Computed values

| compound | system | theory | remark | adsorption energy difference from the bare surface (positive if weaker) [eV] |
|---|---|---|---|---|
| Ru(cyclo[CH2CHCHCHCHCH]) adsorbed on Ru(0001) precovered with 9.8 O per nm² | simulation cell of 1.02 nm² in the surface plane | optB88-vdW//rev-vdW-DF2 | the same calculation in rev-vdW-DF2 missed its lab check on clean surfaces; it binds differently on the clean surface | 0.26 |
| CH3CH(CH3)OH adsorbed on Mo(110) precovered with 1.7 PhEt per nm² | 1.75 nm² cell, PhEt: ethylbenzene | r²SCAN+rVV10//rev-vdW-DF2 | the same calculation in rev-vdW-DF2 missed its lab check on clean surfaces; the search may have missed a lower arrangement of the layer; the clean surface's cell may differ in width | 0.26 |